Computed values

Crystal & Symmetry & Case & Functional & Remark & Electron band mass [m_0] \\
\hline
CuBa$_{2}$LiP$_{2}$ & P$\bar{6}$m2 & - & HISS & - & 0.58 \\
MoWS$_{3}$Se & P2/m & two-dimensional (2D) nanosheet, 2 layers thick & LDA & doubtful & 0.58 \\
GaAlLi$_{2}$K$_{4}$P$_{4}$ & I222 & - & r²SCAN & - & 0.68 \\
CdMg$_{2}$Se$_{3}$ & Cc & - & HSE12 & - & 0.19 \\
Pt$_{2}$IBr$_{2}$Cl$_{3}$ & Cc & - & GGA-PBEsol & - & 0.55 \\
InCs$_{3}$Br$_{4}$ & I4/mmm & - & r2SCAN-L & - & 0.72 \\
AgMgRbTe$_{2}$ & I$\bar{4}$m2 & - & SOGGA & - & 0.15 \\
Sr$_{2}$K$_{2}$STe$_{2}$ & Immm & - & GGA-PBEsol & - & 0.25 \\